Formula & Symmetry & Case & Method & Remark & Result \\
\hline
Y6AuAg5 & P2/m & (001) surface, 7.6 Å film & BEEF-vdW & doubtful: it includes the strain energy of another functional's geometry & surface formation energy 1.07 J/m^2 \\
Mg$_2$C$_3$ & Pnnm & Au-on-Mg substitution (AuMg), site fraction 1/12 & HSE06 & doubtful: it includes the strain energy of another functional's geometry & ΔE$_{sub}$ 3.68 eV \\